{"compound": "Ca2PdGe3", "space_group": "Fmmm, No. 69", "method": "r2SCAN", "Re εr at 633 nm wavelength": 9.8, "ε2 at 633 nm": 14}
{"compound": "CaY3Pd4", "space_group": "P4/mmm, No. 123", "method": "r2SCAN", "Re εr at 633 nm wavelength": -8.2, "ε2 at 633 nm": 8.6}
{"compound": "V9Mn2", "space_group": "C2/m", "method": "r2SCAN", "Re εr at 633 nm wavelength": 1.6, "ε2 at 633 nm": 31}
{"compound": "SrNi2Sn2", "space_group": "P4/nmm, No. 129", "method": "r2SCAN", "Re εr at 633 nm wavelength": -6.1, "ε2 at 633 nm": 9.8}
{"compound": "ScCu3Al2", "space_group": "P63/mmc, No. 194", "method": "r2SCAN", "Re εr at 633 nm wavelength": -4.3, "ε2 at 633 nm": 22}
{"compound": "BaZnIn4", "space_group": "Cmcm, No. 63", "method": "r2SCAN", "Re εr at 633 nm wavelength": -18, "ε2 at 633 nm": 21}
{"compound": "ScPd6Pb", "space_group": "P4/mmm", "method": "r2SCAN", "Re εr at 633 nm wavelength": 4.8, "ε2 at 633 nm": 30}
{"compound": "SrCu2Zn2", "space_group": "I4/mmm", "method": "r2SCAN", "Re εr at 633 nm wavelength": -20, "ε2 at 633 nm": 13}
{"compound": "Ca4Ga2Al", "space_group": "R-3m", "method": "r2SCAN", "Re εr at 633 nm wavelength": -4.1, "ε2 at 633 nm": 18}
{"compound": "Y3GeO2", "space_group": "Immm", "method": "r2SCAN", "Re εr at 633 nm wavelength": 1.8, "ε2 at 633 nm": 5.7}
{"compound": "RhGa4Al", "space_group": "I4/mcm, No. 140", "method": "r2SCAN", "Re εr at 633 nm wavelength": 11, "ε2 at 633 nm": 25}
{"compound": "TiZn", "space_group": "Pmma, No. 51", "method": "r2SCAN", "Re εr at 633 nm wavelength": 4.6, "ε2 at 633 nm": 25}